We ran DFT (r2SCAN) on an In atom (bonded to 6 O; to 5 O without the defect; 2.65 Å from the defect) at an O vacancy holding two H (charge +2; as one H on metal and a hydroxyl; the missing O was bonded to 2 Ga and 1 Zn; nearest metals Ga at 1.8 Å, Ga at 1.9 Å, Zn at 2.5 Å, Zn at 3.9 Å and Ga at 3.9 Å) in amorphous InGaZnO₄ (remark: such values missed their lab check, which had only other elements; a learned potential made the glass) and found that its ¹¹⁵In nuclear quadrupole coupling constant (C_Q) is 344 MHz and its asymmetry parameter η of the electric field gradient tensor is 0.83.
We ran HSE06 on r²SCAN geometries on an In atom (bonded to 6 O at 2.10 to 2.25 Å) in amorphous In-Ga-O with In:Ga = 2:1 (quenched sample no. 2, free of defects) (remark: such values missed their lab check, which had only other elements; a learned potential made the glass) and found that its ¹¹⁵In nuclear quadrupole coupling constant (C_Q) is 151 MHz.
When an In atom (bonded to 5 O; 4.00 Å from the defect) at interstitial H (charge -1; as a hydroxyl; nearest metals In at 2.5 Å, Zn at 2.5 Å, In at 2.6 Å, In at 2.6 Å and Zn at 2.7 Å) in amorphous In-Ga-Zn-O (In:Ga:Zn = 2:1:1) is calculated with DFT (r2SCAN) (remark: such values missed their lab check, which had only other elements; a learned potential made the glass; metals trap two of the electrons, and in HSE06 such forms are almost never as stable as charge +1), the ¹¹⁵In nuclear quadrupole coupling constant (C_Q) is 191 MHz and the asymmetry parameter η of the electric field gradient tensor is 0.64.
We ran LAK on r²SCAN geometries on an In atom (bonded to 5 O at 2.04 to 2.42 Å) in amorphous In-Ga-Zn-O (In:Ga:Zn = 2:2:1) (quenched sample no. 5, free of defects) (remark: such values missed their lab check, which had only other elements; a learned potential made the glass) and found that its ¹¹⁵In nuclear quadrupole coupling constant (C_Q) is -338 MHz.
We ran LAK on r²SCAN geometries on an In atom (with a share of the trapped electrons; neighbours O at 2.16, 2.21, 2.33, 2.34 and 2.46 Å; nearest metal In at 2.84 Å; 3.48 Å from the defect) at interstitial H (charge -1; as a hydroxyl; nearest metals Zn at 2.5 Å, Zn at 2.6 Å, Zn at 2.6 Å, In at 2.9 Å and In at 2.9 Å) in amorphous In-Ga-Zn-O (In:Ga:Zn = 5:1:3) (remark: such values missed their lab check, which had only other elements; a learned potential made the glass; metals trap two of the electrons, and in HSE06 such forms are almost never as stable as charge +1; includes a lasting rearrangement of the glass) and found that its ¹¹⁵In nuclear quadrupole coupling constant (C_Q) is 235 MHz and its asymmetry parameter η of the electric field gradient tensor is 0.67.
When an In atom (with a share of the trapped electrons; neighbours O at 2.16, 2.20, 2.25, 2.27 and 2.28 Å; nearest metal Ga at 2.98 Å; 1.94 Å from the defect) at an O vacancy (charge 0; the missing O was bonded to 2 In and 2 Zn; nearest metals Zn at 1.6 Å, Zn at 1.7 Å, In at 1.9 Å, In at 2.6 Å and Ga at 3.4 Å) in amorphous In-Ga-Zn-O (In:Ga:Zn = 2:1:2) is calculated with LAK on r²SCAN geometries (remark: such values missed their lab check, which had only other elements; a learned potential made the glass), the ¹¹⁵In nuclear quadrupole coupling constant (C_Q) is -142 MHz and the asymmetry parameter η of the electric field gradient tensor is 0.35.
When an In atom (bonded to 6 O at 2.10 to 2.26 Å) (the higher in coupling of 2 such) in amorphous In-Ga-Zn-O (In:Ga:Zn = 10:1:1) (quenched sample no. 1, free of defects) is calculated with r²SCAN with semicore states (remark: such values missed their lab check, which had only other elements; a learned potential made the glass), the ¹¹⁵In nuclear quadrupole coupling constant (C_Q) is 206 MHz.
We ran HSE06 on r²SCAN geometries on an In atom (bonded to 5 O; 2.87 Å from the defect) at an O vacancy holding two H (charge +2; as one H on metal and a hydroxyl; the missing O was bonded to 1 In, 1 Ga and 2 Zn; nearest metals Zn at 1.7 Å, Ga at 2.0 Å, Zn at 2.1 Å, In at 3.0 Å and Ga at 3.4 Å) in amorphous In-Ga-Zn-O (In:Ga:Zn = 3:1:2) (remark: such values missed their lab check, which had only other elements; a learned potential made the glass; includes a lasting rearrangement of the glass) and found that its ¹¹⁵In nuclear quadrupole coupling constant (C_Q) is 185 MHz.
We ran HSE06 on r²SCAN geometries on an In atom (bonded to 5 O; 3.74 Å from the defect) at an O vacancy (charge +2; the missing O was bonded to 2 In and 1 Ga; nearest metals In at 2.0 Å, In at 2.4 Å, Ga at 2.6 Å, Ga at 3.0 Å and Ga at 3.4 Å) in amorphous In-Ga-Zn-O (In:Ga:Zn = 3:2:1) (remark: such values missed their lab check, which had only other elements; a learned potential made the glass; the sign means little, as η is near 1) and found that its ¹¹⁵In nuclear quadrupole coupling constant (C_Q) is -158 MHz.
We ran DFT (r2SCAN) on an In atom (bonded to 5 O; 3.99 Å from the defect) at an O vacancy holding one H (charge -1; as H on metal; the missing O was bonded to 2 In, 1 Ga and 1 Zn; nearest metals Zn at 1.8 Å, In at 1.8 Å, Zn at 2.5 Å, In at 2.7 Å and In at 3.5 Å) in amorphous In-Ga-Zn oxide (In:Ga:Zn = 4:1:1) (remark: such values missed their lab check, which had only other elements; a learned potential made the glass; it may ionize in a larger cell; metals trap two of the electrons, and in HSE06 such forms are almost never as stable as charge +1) and found that its ¹¹⁵In nuclear quadrupole coupling constant (C_Q) is -258 MHz and its asymmetry parameter η of the electric field gradient tensor is 0.86.
When an In atom (bonded to 5 O; 2.75 Å from the defect) at interstitial H (charge +1; as a hydroxyl; nearest metals Ga at 2.4 Å, Ga at 2.5 Å, In at 2.7 Å, Ga at 2.8 Å and Ga at 3.0 Å) in amorphous In-Ga oxide (In:Ga = 1:5) is calculated with DFT (r2SCAN) (remark: such values missed their lab check, which had only other elements; a learned potential made the glass; the sign means little, as η is near 1), the ¹¹⁵In nuclear quadrupole coupling constant (C_Q) is 244 MHz and the asymmetry parameter η of the electric field gradient tensor is 0.97.
We ran DFT (r2SCAN) on an In atom (bonded to 5 O; 3.49 Å from the defect) at an O vacancy holding one H (charge +1; as H on metal; the missing O was bonded to 3 In and 1 Zn; nearest metals In at 2.0 Å, In at 2.3 Å, In at 2.5 Å, Zn at 2.6 Å and Zn at 2.6 Å) in amorphous In-Zn-O with In:Zn = 1:1 (remark: such values missed their lab check, which had only other elements; a learned potential made the glass) and found that its ¹¹⁵In nuclear quadrupole coupling constant (C_Q) is -162 MHz and its asymmetry parameter η of the electric field gradient tensor is 0.77.